Simulation summary

Within DFT (PBEsol), tetragonal ordered Mg₀.₅Hg₀.₅S (space group P4̄m2, No. 115) (under 4 GPa) is found to have a volumetric strain of -5.872 %.